Simulation summary

| Compound | System | Theory | Remark | Result |
|---|---|---|---|---|
| an O vacancy with added H near the interface of SiO2 on the polar faces of GaN | 1.4 Å into the amorphous SiO2 from interface 2, the N face, (000-1), of GaN against SiO2 | DFT (r2SCAN) | one site in one model; includes a wider rearrangement of the stack; the passivant doesn't stay bonded at the defect; a nearby site is lower; a lower state of another sort isn't counted; not checked against measurements | passivation reaction energy (negative if exothermic) exchanging atoms with H2 molecules (Fermi level at mid-gap of GaN) 0.36 eV |
| S at the Si site with added H near the SiO2/Si(001) interface, interface structure 3 | 3.7 Å into the Si from interface 1 | HISS | one site in one model; not checked against measurements | passivation reaction energy (negative if exothermic) exchanging atoms with H2 molecules (Fermi level at mid-gap of Si) -0.73 eV |
| (V_N + 2H) defect near the interface of Si3N4 with the Si(001) substrate | 0.3 Å into the amorphous Si3N4 from interface 1 | HISS | one site in one model; the carrier is trapped on other atoms nearby; the defect moves or rebonds away from this site; not checked against measurements | passivation reaction energy (negative if exothermic) exchanging atoms with H2 molecules (Fermi level at mid-gap of Si) -3.61 eV |
| O vacancy with added 2 H near the interface of SiO2 on relaxed Si0.25Ge0.75(001) | 0.0 Å into the amorphous SiO2 from interface 1 | hybrid DFT (HSE06) | one site in one model; not checked against measurements | passivation reaction energy (negative if exothermic) exchanging atoms with H2 molecules (Fermi level at mid-gap of Si0.25Ge0.75) 0.00 eV |
| O vacancy plus H close to the interface between amorphous Al2O3 and a MoS2 monolayer | 1.5 Å into the amorphous Al2O3 from interface 1 | HSE06+D3(BJ) | one site in one model; includes a wider rearrangement of the stack; a lower structure may be missing; the passivant doesn't stay bonded at the defect; an unsure charge correction; its depth differs with its charge; not checked against measurements | passivation reaction energy (negative if exothermic) exchanging atoms with H2 molecules (Fermi level at mid-gap of monolayer MoS2) -0.94 eV |
| V_O–H pair near the monoclinic HfO2(001)/amorphous SiO2 heterointerface | 5.9 Å into the monoclinic HfO2 from interface 1 | HISS | one site in one model; not checked against measurements | passivation reaction energy (negative if exothermic) exchanging atoms with H2 molecules (Fermi level at mid-gap of monoclinic HfO2) -0.72 eV |
| a Si vacancy with added 3 H near the interface of Si2N2O on Si(001) | 3.5 Å into the Si from interface 1 | hybrid DFT (HSE06) | one site in one model; a broken-symmetry spin state; an unsure charge correction; not checked against measurements | passivation reaction energy (negative if exothermic) exchanging atoms with H2 molecules (Fermi level at mid-gap of Si) -3.77 eV |
| model 2 of an O vacancy with added 2 H near the a-SiO2/a-InGaZnO4 interface | 3.2 Å into the amorphous InGaZnO4 from interface 1 | HISS | one site in one model; the defect moves or rebonds away from this site; a lower state of another sort isn't counted; an unsure charge correction; a lower structure may be missing; the passivant doesn't stay bonded at the defect; not checked against measurements | passivation reaction energy (negative if exothermic) exchanging atoms with H2 molecules (Fermi level at mid-gap of amorphous InGaZnO4) -3.45 eV |
| Ga vacancy holding 2 added H near the Al2SiO5-on-GaN(0001) interface | 3.5 Å into the GaN from interface 1, the Ga face, (0001), of GaN against Al2SiO5 | hybrid DFT (HSE06) | one site in one model; the defect moves or rebonds away from this site; includes a wider rearrangement of the stack; not checked against measurements | passivation reaction energy (negative if exothermic) exchanging atoms with H2 molecules (Fermi level at mid-gap of GaN) -4.04 eV |
| Ti on Ga's site with added H near the interface of amorphous Al2O3 on β-Ga2O3(-201) | 2.3 Å into the β-Ga2O3 from interface 1 | HISS | one site in one model; its depth differs with its charge; not checked against measurements | passivation reaction energy (negative if exothermic) exchanging atoms with H2 molecules (Fermi level at mid-gap of β-Ga2O3) -1.02 eV |
| a Si vacancy with added H near the interface of HfO2/SiO2 on Si(001) | 3.0 Å into the Si from interface 1, the upper (001) face of Si against SiO2 | hybrid DFT (HSE06) | one site in one model; a nearby site is lower; a lower state of another sort isn't counted; not checked against measurements | passivation reaction energy (negative if exothermic) exchanging atoms with H2 molecules (Fermi level at mid-gap of Si) -1.01 eV |
| O dangling bond (backed by one Si) with added H near the interface of amorphous SiO2 on monolayer MoS2 | 1.1 Å into the amorphous SiO2 from interface 1 | HSE06+D3(BJ) | one site in one model; a lower structure may be missing; this method missed its lab check | passivation reaction energy (negative if exothermic) exchanging atoms with H2 molecules (Fermi level at mid-gap of monolayer MoS2) -2.13 eV |
| C_O with added H near the a-Al2O3/a-InGaZnO4 interface | 0.1 Å into the amorphous InGaZnO4 from interface 2 | DFT (r2SCAN) | one site in one model; includes a wider rearrangement of the stack; an unsure charge correction; its depth differs with its charge; the passivant doesn't stay bonded at the defect; not checked against measurements | passivation reaction energy (negative if exothermic) exchanging atoms with H2 molecules (Fermi level at mid-gap of amorphous InGaZnO4) -1.20 eV |
| interfacial N dangling bond backed by two Ga and one Al, with H added, in Si3N4 on the polar faces of Al0.25Ga0.75N | 1.0 Å into the Al0.25Ga0.75N from interface 2, the N face, (000-1), of Al0.25Ga0.75N against Si3N4 | hybrid DFT (HSE06) | one site in one model; the defect moves or rebonds away from this site; a lower structure may be missing; not checked against measurements | passivation reaction energy (negative if exothermic) exchanging atoms with H2 molecules (Fermi level at mid-gap of Al0.25Ga0.75N) -1.18 eV |
| O vacancy plus H close to the interface between amorphous Al2O3 and a WSe2 monolayer | 1.7 Å into the amorphous Al2O3 from interface 1 | HISS | one site in one model; not checked against measurements | passivation reaction energy (negative if exothermic) exchanging atoms with H2 molecules (Fermi level at mid-gap of monolayer WSe2) -0.50 eV |
| Si dangling bond (backed by one Ge, one O and one Si) with added H near the interface of SiO2 on Si0.5Ge0.5(001) strained to Si | 0.7 Å into the Si0.5Ge0.5 from interface 2 | DFT (r2SCAN) | one site in one model; a lower structure may be missing; the same calculation in HSE06 missed its lab check | passivation reaction energy (negative if exothermic) exchanging atoms with H2 molecules (Fermi level at mid-gap of Si0.5Ge0.5) -1.01 eV |